Crystal & Space group & Case & Functional & Remark & Result & experiment \\
\hline
CsRbZrF$_{6}$ & #164 & +0.75% [1$\bar{1}$00] uniaxial strain & DFT (PBEsol) & - & computed E$_{g}$ 6.95 eV & - \\
PdTaNbS6 & - & sheet, +4% biaxial strain in its plane & r2SCAN+rVV10 & - & ionisation energy 5.84 eV & - \\
ordered Hf$_{0.5}$Zr$_{0.5}$C & #123 & -3% [100] uniaxial strain & DFT-LDA & - & computed E$_{g}$ 0.00 eV & - \\
Ca$_{3}$AsSb & #25 & (001) in-plane biaxial strain of +1% & RPBE & doubtful & m$_{e}$* 0.78 m_e & - \\
SrFBr & #194 & - & DFT (PBEsol) & without LO-TO splitting & highest phonon wavenumber at q = 0 (without LO–TO splitting) 291 cm^-1 & - \\
PtAu & #6 & - & DFT (PBE) & - & electronic density of states near the Fermi level (within about 0.2 eV) 0.792 states/eV per atom & - \\
Mg4Ga2O7 & P63/mmc & - & r2SCAN meta-GGA & - & computed E$_{g}$ 3.37 eV & - \\
B32 LiCd & - & - & DFT (PBE) & - & a 6.718 angstrom; mass density 5.230 g/cm3; average nearest-neighbor distance ⟨d$_{NN}$⟩ 2.909 angstrom & a = 6.7 Å (γ cF16) \\